DFT-r2SCAN run on θ-CuGa2 (space group P4/mmm), -2.25% biaxial strain in the (001) plane (remark: doubtful) finished: energy relative to the unstrained cell = 8.784 meV/atom
PET-MAD-S 1.6 (machine-learned potential) run on As1 Pd3 (space group No. 82), (001) in-plane biaxial strain of -2% finished: energy relative to the unstrained cell = 4.113 meV/atom, mean in-plane stress, positive in tension = -2.187 GPa
DFT-PBE run on In2TeSe, sheet, -2% biaxial strain in its plane finished: energy relative to the unstrained cell = 5.794 meV/atom, mean in-plane stress, positive in tension = -1.229 N/m
PET-OMat-S (machine-learned potential) run on Ge1 Mg1 O6 Si1 Zn1 (space group No. 146), [0001] axis strained uniaxially by +0.5% finished: energy relative to the unstrained cell = 0.200 meV/atom, uniaxial stress, positive in tension = 1.299 GPa
CHGNet 0.3.0 (machine-learned potential) run on AlBN2 (space group P3m1), +2.4% uniaxial strain along [0001] finished: energy relative to the unstrained cell = 5.774 meV/atom, uniaxial stress, positive in tension = 9.433 GPa
DFT-PBEsol run on ordered Al0.75In0.25P (space group No. 215), [001] axis strained uniaxially by +0.5% finished: energy relative to the unstrained cell = 0.120 meV/atom, uniaxial stress, positive in tension = 0.381 GPa
DFT-PBE run on Al1 La1 O8 Ta2 (space group No. 5), +2% biaxial strain parallel to (100), zero out-of-plane strain finished: energy relative to the unstrained cell = 7.573 meV/atom, mean in-plane stress, positive in tension = 4.683 GPa
PBE+rVV10L run on WO3 (space group Pm-3m), -0.8% biaxial strain in the (110) plane finished: energy relative to the unstrained cell = 2.698 meV/atom, mean in-plane stress, positive in tension = -3.584 GPa
PBE+D4 run on Al1 Ga2 P3 (space group No. 156), +2.4% biaxial strain parallel to (0001), zero out-of-plane strain finished: energy relative to the unstrained cell = 14.86 meV/atom, mean in-plane stress, positive in tension = 4.683 GPa
Tersoff (force field) run on 24R-SiC (space group R3m), -1.2% uniaxial strain along [1-100] finished: energy relative to the unstrained cell = 2.101 meV/atom, uniaxial stress, positive in tension = -5.422 GPa
PET-MAD-S 1.6 (machine-learned potential) run on K2 Nb1 O6 Ta1 (space group No. 38), (001) in-plane biaxial strain of +0.75% finished: energy relative to the unstrained cell = 1.504 meV/atom, mean in-plane stress, positive in tension = 2.474 GPa
Vashishta (force field) run on O2 Si1 (space group No. 19), +1.5% biaxial strain parallel to (100), zero out-of-plane strain finished: energy relative to the unstrained cell = 1.390 meV/atom, mean in-plane stress, positive in tension = 1.079 GPa